Calculated properties

At the optB88-vdW level, Sc2GaAlO6 (Cm, monoclinic) (remark: doubtful) shows a harmonic mean of the directional hole effective masses of 1.981 m_e.